Computed values

According to r2SCAN+rVV10, SrTiO3 perovskite (1 Zn_Ti + 1 O vacancy per 4 f.u.) (lowest in energy of the arrangements tried, relaxed to σ_ij = 0, Cm space group) (remark: not checked against measurements; its symmetry isn't settled) has a maximum atomic displacement of O relative to its ideal position of 0.54 Å. At the r2SCAN+rVV10 level, perovskite BaTiO3:Sn (7 Sn_Ti per 8 f.u.) (one quasi-random cell, stress-free, space group Pm-3m) (remark: not checked against measurements) shows a maximum atomic displacement of O relative to its ideal position of 0.05 Å. According to r2SCAN+rVV10, perovskite BaTiO3:Al,F (1 Al_Ti + 1 F_O per 8 f.u.) (lowest in energy of the arrangements tried, relaxed to σ_ij = 0, Cm space group) (remark: not checked against measurements) has a maximum atomic displacement of O relative to its ideal position of 0.06 Å and a maximum atomic displacement of F relative to its ideal position of 0.11 Å. At the r2SCAN+rVV10 level, perovskite CaTiO3 with 3 Hf for Ti in 8 formula units (one quasi-random cell, stress-free, space group P1) (remark: not checked against measurements) shows a maximum atomic displacement of O relative to its ideal position of 0.67 Å.